Q: What does PBEsol on HSE06 geometries give for a La–H defect pair (La_Hf–H_i) in ferroelectric orthorhombic hafnium(IV) oxide (spin-1/2 center with charge -1 and roughly C1 symmetry) (remark: this charge is never the stable one; the electron may be partly the host's own)?
A: The summed spin population Σρ(H) is 0.46 electrons, the summed spin population Σρ(Hf) is 0.09 electrons, the summed spin population Σρ(La) is 0.01 electrons and the summed spin population Σρ(O) is 0.44 electrons.